Simulation summary

At the DFT-HSE06 level, the v_N defect in BN in F4̄3m, #216 (charge +2, spin 1/2, about Td symmetry, nucleus: B with 4 N at 1.54 to 1.61 Å, 2.39 Å from the atom with the most spin, mean of 12 alike) shows a quadrupole coupling eQVzz/h of ¹¹B of 0.77 MHz, a field-gradient asymmetry η of 0.22, a net spin on the atom (in its Voronoi cell) of 0.005 electrons, a net s spin on the atom (in its PAW sphere) of 0.001 electrons and a net p spin on the atom (in its PAW sphere) of 0.003 electrons.